Simulation summary

| crystal | symmetry | case | method | result |
|---|---|---|---|---|
| double perovskite Cs2AgInBr6 | Fm-3m | at 6 GPa | PET-MAD-S 1.6 (machine-learned potential) | volume 29.0 Å³ per atom |
| Ti<sub>5</sub>Nb<sub>2</sub>N<sub>7</sub> | C2/m | +0.75% isotropic strain within the (010) plane | GGA-PBE | density of states within about 0.4 eV of the Fermi level 0.449 states/eV per atom; energy relative to the unstrained cell 1.936 meV/atom; mean in-plane stress, positive in tension 4.120 GPa |
| Mg<sub>3</sub>Zn<sub>5</sub>O<sub>8</sub> | Pm | +1% isotropic strain within the (001) plane | rigid-ion Morse (force field) | volume 12.3 Å³ per atom |
| SiC<sub>3</sub>O<sub>8</sub> | C2 | - | LDA | electron effective mass 1.67 electron masses |